First-principles data

Li2TlCa4InO8 [I4mm] (gap: HSE06, wavelength: 589, thickness: 500) was studied in r²SCAN+rVV10 with independent particles and HSE06's gap, where absorption reaches 1 per μm (remark: by direct transitions alone, 0.53 eV above the indirect gap), where its photon energy at which absorption reaches 1 per μm equals 1.57 eV. Al2Mg3Si3O12 [Ia-3d] (gap: HSE06, wavelength: 589, thickness: 500) was studied in r²SCAN with independent particles and HSE06's gap, where absorption reaches 1 per μm (remark: 0.65 eV above the gap), where its photon energy at which absorption reaches 1 per μm equals 7.71 eV. V8Ni8Sr2Ba2O31F [P1] (gap: own, wavelength: 800, thickness: 500) was studied in r²SCAN+U with independent particles and r²SCAN+U's gap, where absorption reaches 1 per μm, where its photon energy at which absorption reaches 1 per μm equals 1.50 eV. Within r²SCAN+rVV10 with independent particles and G0W0's gap, where absorption reaches 1 per μm, H2SiCO [Cmc21] (gap: G0W0, wavelength: 193, thickness: 500) (remark: 0.49 eV above the gap) is found to have a photon energy at which absorption reaches 1 per μm of 8.05 eV. Within r²SCAN with independent particles and HSE06's gap, where absorption reaches 1 per μm, enargite-type Cu3PS4 (gap: HSE06, wavelength: 589, thickness: 500) (remark: by direct transitions alone, 0.17 eV above the indirect gap) is found to have a photon energy at which absorption reaches 1 per μm of 2.41 eV. Within r²SCAN with independent particles and HSE06's gap, where absorption reaches 1 per μm, ThAl2CaO6 [Pmn21] (gap: HSE06, wavelength: 193, thickness: 500) (remark: by direct transitions alone, 0.02 eV above the indirect gap) is found to have a photon energy at which absorption reaches 1 per μm of 6.88 eV. VMg3S4 [P-3m1] (gap: HSE06, wavelength: 589, thickness: 500) was studied in r²SCAN+rVV10 with independent particles and HSE06's gap, where absorption reaches 1 per μm (remark: by direct transitions alone, 0.14 eV above the indirect gap), where its photon energy at which absorption reaches 1 per μm equals 2.80 eV. Within r²SCAN+rVV10 with independent particles and HSE06's gap, where absorption reaches 1 per μm, UY7Tl4Cl28 [P1] (gap: HSE06, wavelength: 589, thickness: 500) is found to have a photon energy at which absorption reaches 1 per μm of 2.64 eV. WN2 [P6422] (gap: own, wavelength: 1000, thickness: 500) was studied in r²SCAN with independent particles and r²SCANh's gap, where absorption reaches 1 per μm (remark: by direct transitions alone, 0.25 eV above the indirect gap), where its photon energy at which absorption reaches 1 per μm equals 1.90 eV. Within r²SCAN+rVV10 with independent particles and HSE06's gap, where absorption reaches 1 per μm, Rb2GdScO4 [P-31m] (gap: HSE06, wavelength: 589, thickness: 500) (remark: 0.36 eV above the gap) is found to have a photon energy at which absorption reaches 1 per μm of 5.39 eV. Ca12Ti11H2O33 [P1] (gap: HSE06, wavelength: 589, thickness: 500) was studied in r²SCAN+U with independent particles and HSE06's gap, where absorption reaches 1 per μm (remark: by direct transitions alone, 0.65 eV above the indirect gap), where its photon energy at which absorption reaches 1 per μm equals 3.90 eV. Within r²SCAN with independent particles and HSE06's gap, where absorption reaches 1 per μm, La5K7H2O10 [C2/m] (gap: HSE06, wavelength: 589, thickness: 500) is found to have a photon energy at which absorption reaches 1 per μm of 3.98 eV. Within r²SCAN+rVV10 with independent particles and HSE06's gap, where absorption reaches 1 per μm, Al5Si4C4N5 [P3m1] (gap: HSE06, wavelength: 589, thickness: 500) (remark: by direct transitions alone, 2.95 eV above the indirect gap) is found to have a photon energy at which absorption reaches 1 per μm of 3.95 eV. wurtzite GaAs [P63mc] (gap: HSE06, wavelength: 589, thickness: 500) was studied in r²SCAN with independent particles and HSE06's gap, where absorption reaches 1 per μm, where its photon energy at which absorption reaches 1 per μm equals 1.46 eV. VBeLiO4 [I-4] (gap: HSE06, wavelength: 589, thickness: 500) was studied in r²SCAN+U with independent particles and HSE06's gap, where absorption reaches 1 per μm (remark: by direct transitions alone, 0.07 eV above the indirect gap), where its photon energy at which absorption reaches 1 per μm equals 5.35 eV. LiCa6CoSe8O24 [I-4] (gap: HSE06, wavelength: 589, thickness: 500) was studied in r²SCAN+U with independent particles and HSE06's gap, where absorption reaches 1 per μm, where its photon energy at which absorption reaches 1 per μm equals 1.80 eV. Within r²SCAN+rVV10 with independent particles and HSE06's gap, where absorption reaches 1 per μm, RhAuS2 [R-3m] (gap: HSE06, wavelength: 589, thickness: 500) (remark: by direct transitions alone, 0.73 eV above the indirect gap) is found to have a photon energy at which absorption reaches 1 per μm of 2.32 eV. Cu12Ga5Al7S24 [P1] (gap: HSE06, wavelength: 589, thickness: 500) was studied in r²SCAN with independent particles and HSE06's gap, where absorption reaches 1 per μm, where its photon energy at which absorption reaches 1 per μm equals 2.88 eV. Sr6Ce2O9 [Cmcm] (gap: HSE06, wavelength: 589, thickness: 500) was studied in r²SCAN with independent particles and HSE06's gap, where absorption reaches 1 per μm (remark: by direct transitions alone, 0.23 eV above the indirect gap), where its photon energy at which absorption reaches 1 per μm equals 2.55 eV. Within r²SCAN with independent particles and HSE06's gap, where absorption reaches 1 per μm, Ca2BN2H [Pnma] (gap: HSE06, wavelength: 589, thickness: 500) (remark: by direct transitions alone, 0.79 eV above the indirect gap) is found to have a photon energy at which absorption reaches 1 per μm of 4.58 eV. Mn8GdSr7Se8O48 [P1] (gap: own, wavelength: 589, thickness: 500) was studied in r²SCAN+U with independent particles and r²SCAN+U's gap, where absorption reaches 1 per μm (remark: 1.81 eV above the gap), where its photon energy at which absorption reaches 1 per μm equals 2.84 eV. Within r²SCAN with independent particles and HSE06's gap, where absorption reaches 1 per μm, Ba4Sr4Y4Al3SiO17N2F [Cm] (gap: HSE06, wavelength: 589, thickness: 500) (remark: 0.74 eV above the gap) is found to have a photon energy at which absorption reaches 1 per μm of 4.60 eV. CaCdBeSO4F4 [I-4m2] (gap: HSE06, wavelength: 589, thickness: 500) was studied in r²SCAN with independent particles and HSE06's gap, where absorption reaches 1 per μm (remark: 1.14 eV above the gap), where its photon energy at which absorption reaches 1 per μm equals 7.71 eV. RhFe3Zn2O8 [R-3m] (gap: HSE06, wavelength: 589, thickness: 500) was studied in r²SCAN+U with independent particles and HSE06's gap, where absorption reaches 1 per μm, where its photon energy at which absorption reaches 1 per μm equals 2.54 eV.